We ran r2SCAN-D4/SMD//B3LYP-D4 with no outer waters on the aqueous conversion of [Ru(C10H12N2O8)(OH)]²⁻ (octahedral, doublet, ligand bound by 2 amine N and 3 carboxyl O) to [Ru(C10H12N2O8)(OH)(H2O)]²⁻ (octahedral, doublet, ligand bound by 2 amine N and 2 carboxyl O) (balanced by liquid water; ligand, in any protonation state: ethylenediaminetetraacetate) (remark: not checked against measurements) and found that its ΔG° at 25 °C is 14.4 kJ/mol.